Calculated properties

- 4H-SiC, (B_{C}–Cl_{C}) defect complex, 4H, charge -2, sites C[4 Si, 1.88–1.90 Å] and C[4 Si, 1.89 Å]: r²SCAN net Bader charge of one carbon atom located 5.6 Å from the centre of the defect -2.74 e
- hydroxylated m-HfO₂(-111) with 2.3 terminal OH, 2.3 bridging OH and 2.3 H₂O per nm², C atom (bonded to 2 C and N) of intact adsorbed aniline, θ = 0.76 nm⁻²: r2SCAN on r2SCAN+rVV10 geometries ground-state QTAIM charge of C 0.28 e, atoms-in-molecules (AIM) charge on C with the core vacancy present and its charge counted -0.87 e, core-hole-induced increase in the adsorbate's Bader electron count (overestimates CT) 0.11
- (101) surface of α-cristobalite SiO₂ with a single-silanol density of 4.9 nm⁻², C atom (in a molecule with no bond to the surface; bonded to H, C and 2 Co) of intact adsorbed dicobalt hexacarbonyl tert-butylacetylene, θ = 0.61 nm⁻²: r2SCAN on r2SCAN+rVV10 geometries ground-state QTAIM charge of C -0.24 e, atoms-in-molecules (AIM) charge on C with the core vacancy present and its charge counted -1.24 e, core-hole-induced increase in the adsorbate's Bader electron count (overestimates CT) 0.04
- clean Ru(0001) surface, C atom (bonded to 3 C and Hf) of intact adsorbed Hf(MeCp)2Me(OMe), θ = 0.63 nm⁻²: r2SCAN on r2SCAN+rVV10 geometries (remark: partly dissociated, with a bond stretched by over 18%; at best metastable, as a reacted form is lower) ground-state QTAIM charge of C -0.01 e, atoms-in-molecules (AIM) charge on C with the core vacancy present and its charge counted -1.26 e, core-hole-induced increase in the adsorbate's Bader electron count (overestimates CT) 0.74
- clean Cu(111) surface, C atom (in C4H10AlO; bonded to H, O and 2 C) of the adsorbed product of the step AlMe2(OiPr) → AlMe(OiPr)* + Me*, θ = 1.14 nm⁻²: r2SCAN on r2SCAN+rVV10 geometries (remark: the product may have lower forms) ground-state QTAIM charge of C 0.55 e, atoms-in-molecules (AIM) charge on C with the core vacancy present and its charge counted -0.56 e, core-hole-induced increase in the adsorbate's Bader electron count (overestimates CT) 0.53